compound, system, theory, remark, result
reaction Rh(MeCp)(chd)* + O* → Rh(cyclo[C(CH2)CHCHCHCH])(chd)* + OH* on Rh(111), "chd: 1,3-cyclohexadiene", rev-vdW-DF2, -, "C-H bond length in the transition state (breaking bond) 1.35 Å; H–O distance in the transition state, forming bond 1.40 Å; imaginary frequency of the transition state (magnitude, rigid slab) 1421 cm⁻¹; total net Bader charge of the adsorbed species in the TS geometry -0.49 e; ΔZPE‡ (forward) -0.14 eV"
reaction Ru(PhEt)(chd)* → Ru(cyclo[C(CHCH3)CHCHCHCHCH])(chd)* + H* on Ru(0001) precovered with 1.3 PhEt per nm², "1.59 nm² cell, PhEt: ethylbenzene, chd: 1,3-cyclohexadiene", rev-vdW-DF2, -, "C-H bond length in the transition state (breaking bond) 1.46 Å; imaginary frequency of the transition state (magnitude, rigid slab) 847 cm⁻¹; total net Bader charge of the adsorbed species in the TS geometry -0.40 e; ΔZPE‡ (forward) -0.15 eV"
reaction CH2CCHCCH* + O* → CHCCHCCH* + OH* on the Mo(321) surface, -, rev-vdW-DF2, -, "C-H bond length in the transition state (breaking bond) 1.46 Å; H–O distance in the transition state, forming bond 1.23 Å; imaginary frequency of the transition state (magnitude, rigid slab) 1468 cm⁻¹; total net Bader charge of the adsorbed species in the TS geometry -2.83 e; ΔZPE‡ (forward) -0.12 eV"
reaction CH3CHC(O)CHCHCHC* + O* → CH3CHC(O)CCHCHC* + OH* on the Ir(111) surface, -, rev-vdW-DF2, -, "C-H bond length in the transition state (breaking bond) 1.38 Å; H–O distance in the transition state, forming bond 1.25 Å; imaginary frequency of the transition state (magnitude, rigid slab) 1428 cm⁻¹; total net Bader charge of the adsorbed species in the TS geometry -1.31 e; ΔZPE‡ (forward) -0.17 eV"
dissociation of adsorbed CH3N(CH2)CH2CH(CH3)O into adsorbed CH3N(CH)CH2CH(CH3)O and H on Ni(111), -, rev-vdW-DF2, -, "C-H bond length in the transition state (breaking bond) 1.68 Å; imaginary frequency of the transition state (magnitude, rigid slab) 900 cm⁻¹; total net Bader charge of the adsorbed species in the TS geometry -0.80 e; ΔZPE‡ (forward) -0.17 eV"
the reaction CH2NCHC(CH2)O* + O* → CH2C(O)CHNCH* + OH* on Cu(111), -, rev-vdW-DF2, -, "C-H bond length in the transition state (breaking bond) 1.45 Å; H–O distance in the transition state, forming bond 1.22 Å; imaginary frequency of the transition state (magnitude, rigid slab) 1428 cm⁻¹; total net Bader charge of the adsorbed species in the TS geometry -1.75 e; ΔZPE‡ (forward) -0.17 eV"
the reaction cyclo[C(CH3)CH2CH2CHCH]* → MeCpH* + H* on Pt(111), MeCpH: 1-methylcyclopentadiene, rev-vdW-DF2, -, "C-H bond length in the transition state (breaking bond) 1.39 Å; imaginary frequency of the transition state (magnitude, rigid slab) 784 cm⁻¹; total net Bader charge of the adsorbed species in the TS geometry 0.21 e; ΔZPE‡ (forward) -0.17 eV"
"H loss from CH3CH2C* to give CH3CHC* and H* on Si-terminated C49-TiSi2(021) (a axis shortest, b axis longest)", -, rev-vdW-DF2, -, "C-H bond length in the transition state (breaking bond) 1.44 Å; imaginary frequency of the transition state (magnitude, rigid slab) 806 cm⁻¹; total net Bader charge of the adsorbed species in the TS geometry -1.44 e; ΔZPE‡ (forward) -0.16 eV"
bond-breaking step that turns adsorbed CH2CHCC into adsorbed CHCHCC plus hydrogen adatom on Al/Ir-terminated IrAl(110), -, rev-vdW-DF2, -, "C-H bond length in the transition state (breaking bond) 1.44 Å; imaginary frequency of the transition state (magnitude, rigid slab) 715 cm⁻¹; total net Bader charge of the adsorbed species in the TS geometry -1.06 e; ΔZPE‡ (forward) -0.13 eV"
dissociation of adsorbed CH3C(CH3)N into adsorbed CH3C(CH2)N and H on W(110), -, rev-vdW-DF2, -, "C-H bond length in the transition state (breaking bond) 1.54 Å; imaginary frequency of the transition state (magnitude, rigid slab) 1117 cm⁻¹; total net Bader charge of the adsorbed species in the TS geometry -1.29 e; ΔZPE‡ (forward) -0.14 eV"
reaction Ni(dmap)2* → Ni(CH3N(CH3)CHCH(CH3)O)(dmap)* + H* on Ni/Si-terminated NiSi(111), dmap: 1-dimethylamino-2-propoxide, rev-vdW-DF2, the surface itself rearranges; DFT didn't follow the whole path, "C-H bond length in the transition state (breaking bond) 1.65 Å; imaginary frequency of the transition state (magnitude, rigid slab) 857 cm⁻¹; total net Bader charge of the adsorbed species in the TS geometry -1.39 e; ΔZPE‡ (forward) -0.15 eV"
CH3CHCH* → CH2CHCH* + H* on the Si-terminated (10-11) surface of hexagonal MoSi2, -, rev-vdW-DF2, -, "C-H bond length in the transition state (breaking bond) 1.67 Å; imaginary frequency of the transition state (magnitude, rigid slab) 798 cm⁻¹; total net Bader charge of the adsorbed species in the TS geometry -1.20 e; ΔZPE‡ (forward) -0.17 eV"